Simulation summary

We ran HSE06 on r2SCAN geometries on an O atom (bonded to 1 In and 3 Zn; 2.50 Å from the defect) at an O vacancy holding two H (charge 0; as two H on metals; the missing O was bonded to 2 Ga and 1 Zn; nearest metals Ga at 1.9 Å, Zn at 2.1 Å, Ga at 2.5 Å, Ga at 3.1 Å and Zn at 3.4 Å) in amorphous InGaZnO4 (remark: such values missed their lab check; a learned potential made the glass) and found that its C_Q (e²qQ/h) of ¹⁷O is -2.63 MHz.